Within r2SCAN meta-GGA, Ti₄CN₃ [R3̄m, #166] is found to have a volume of 9.6 Å³ per atom.

In₂Al₂PAsSb₂ [Fmm2, #42] (-2% uniaxial strain along [100]) was studied in r2SCAN meta-GGA, where its volume equals 27.7 Å³ per atom.

Within DFT-LDA, In₂MgCa [Fm3̄m, #225] is found to have a volume of 23.5 Å³ per atom.

Within r2SCAN meta-GGA, ZrMo2C2 [Immm] is found to have a volume of 13.4 Å³ per atom.